{"compound": "S1 Zn1", "space_group": "F-43m", "system": "antiphase domain boundary on (110), after in-plane rigid-body translation from the ideal structure, 3% tensile strain normal to the plane, including work against the constant stress, fault spacing 32 Å", "method": "TASK on r2SCAN geometries", "remark": "not checked against measurements", "calculated Eg without the fault [eV]": 3.683}
{"compound": "SiC", "space_group": "P63mc", "system": "single Shockley stacking fault (4,2) on (0001), 6H polytype, Zhdanov numbers counted towards the Si face, under 2% tensile biaxial strain in the plane, repeated every 45 Å", "method": "HSE06 on r2SCAN geometries", "remark": "not checked against measurements", "calculated Eg without the fault [eV]": 2.824}
{"compound": "GaAs", "space_group": "P63mc", "system": "inversion domain boundary of the type IDB* on (10-10), repeated every 31 Å", "method": "r2SCAN", "remark": "not checked against measurements", "calculated Eg without the fault [eV]": 0.964}